1. HfBiSb [P4/nmm, tetragonal], 1 + 1 superlattice: HSE (remark: doubtful) stiffness matrix element C12 92.00 GPa
2. HfSb₂ [P4/nmm, tetragonal]: GGA-PBEsol (remark: doubtful) stiffness matrix element C12 98.11 GPa